{"formula": "ZnS", "sg": "#216", "case": "P_S at the Zn core of the 30° Shockley partial dislocation, Burgers vector 1/6⟨112⟩, line along ⟨110⟩, glide plane (111), core structure: glide set, unreconstructed, one defect per 15.2 Å of line", "xc": "r2SCAN", "remark": "this method missed its lab check in Si; includes the potential of a charged line, which depends on the cell", "binding energy to the dislocation (positive = attractive) at a Fermi level 0.99 eV above the VBM [eV]": 0.84, "binding energy to the dislocation (positive = attractive) at a Fermi level 1.88 eV above the VBM [eV]": 0.84}
{"formula": "Mo_Ni substitutional defect at the (101) twin boundary in MnP-type NiSi", "case": "substituting for Ni 1.7 Å from the boundary plane, one solute atom per 1.01 nm²", "xc": "r2SCAN", "remark": "not checked against measurements", "E_seg relative to a substitutional site in bulk NiSi (negative if bound) [eV]": 0.21}
{"formula": "gas-phase DEA of GeH3(hmds) with loss of a neutral bis(trimethylsilyl)aminyl radical to give GeH3⁻", "case": "hmds: bis(trimethylsilyl)amido", "xc": "PBE0-D3(BJ)//ωB97X-D3(BJ)", "remark": "not checked against measurements", "thermochemical reaction threshold ΔE(0 K) [eV]": 2.08}
{"formula": "reaction Ru(acac)2(CO)2* → Ru(CH3C(O)CC(CH3)O)(acac)(CO)2* + H* on Al-terminated RuAl(100) precovered with 11.2 H per nm²", "case": "1.61 nm² cell, acac: acetylacetonate", "xc": "harmonic transition-state theory on rev-vdW-DF2", "remark": "this method missed its lab check on clean surfaces' barriers; the barrier may be far too high, as the path may not begin at the reactant's lowest pose; may be too fast, as any rise to the separated fragments isn't counted", "decadic logarithm of the forward rate coefficient in s⁻¹ at 200 °C": -7.2, "decadic logarithm of the forward rate coefficient in s⁻¹ at 300 °C": -3.6, "decadic logarithm of the forward rate coefficient in s⁻¹ at 400 °C": -1.1}